Simulation summary

hexagonal WSTe in P-6m2 by DFT-LDA (remark: doubtful: it includes the strain energy of another functional's geometry) -> heat of formation -0.47 eV/atom
wurtzite HgS in P63mc by PET-OMAD-S (machine-learned potential) (remark: doubtful: it includes the strain energy of another functional's geometry) -> heat of formation -0.18 eV/atom [experiment: HgS (red, P3121): formation enthalpy -58.6 kJ/mol (298 K)]
TbNi5Sn in P63/mmc by DFT (PBE) -> heat of formation -0.37 eV/atom
trigonal Au₃InSn₄ in P-3m1 by PET-MAD-S 1.6 (machine-learned potential) -> heat of formation -0.08 eV/atom
cubic LiCdAuSn in F-43m by DFT-LDA -> heat of formation -0.31 eV/atom
tetragonal PdCo₄ in I4/mmm by DFT (PBEsol) -> heat of formation 0.06 eV/atom
rhombohedral RuCu₂Al in R-3m by PW91 (remark: doubtful: it includes the strain energy of another functional's geometry) -> heat of formation -0.15 eV/atom
Hf2RuNiSi2 in R-3m by DFT (PBEsol) -> heat of formation -0.39 eV/atom
monoclinic WTi₃O₈ in Cm by DFT (PBEsol) -> heat of formation -2.97 eV/atom
VSi in Amm2 by PBE+D2 (remark: doubtful: it includes the strain energy of another functional's geometry) -> heat of formation -0.37 eV/atom
WMoN2 in P-3m1 by DFT (PBE) (remark: doubtful: it includes the strain energy of another functional's geometry) -> heat of formation -0.30 eV/atom
trigonal CsRbSnF₆ in P-3m1, P-3m1 order with 0% unlike pairs by SevenNet-l3i5+D3(BJ) (machine-learned potential) -> heat of formation -2.87 eV/atom
BiAs₃Se₃Te₃, 2D sheet by DFT (PBEsol) -> heat of formation -0.07 eV/atom
orthorhombic Ca₂AuGe in Amm2 by PET-OMat-S (machine-learned potential) -> heat of formation -0.67 eV/atom
Ti2W3CN4 in P3m1 by DFT (PBEsol) -> heat of formation -0.95 eV/atom
tetragonal BaCdMoWO₈ in I-4 by DFT (PBEsol) -> heat of formation -2.17 eV/atom
Au2Mg in I4/mmm by DFT (PBEsol) -> heat of formation -0.46 eV/atom
Mg3Cd3Zn2S8 in C2/m by vdW-DF-cx -> heat of formation -1.13 eV/atom
orthorhombic Co₂PdSi₆ in Immm by RPBE (remark: doubtful: it includes the strain energy of another functional's geometry) -> heat of formation -0.33 eV/atom
Hf3TaNb2C6 in P-3m1 by PET-MAD-S 1.6 (machine-learned potential) -> heat of formation -0.94 eV/atom
hexagonal HgZnS₂ in P6₃mc by DFT (PBEsol) -> heat of formation -0.48 eV/atom
rhombohedral Nb₇Pt₆ in R-3m by RPBE -> heat of formation -0.48 eV/atom
orthorhombic Mn₂PtNi₅ in Pmmm by revPBE (remark: doubtful: it includes the strain energy of another functional's geometry) -> heat of formation -0.15 eV/atom
NaPb3 in Pm-3m by PET-OMAD-S (machine-learned potential) -> heat of formation -0.13 eV/atom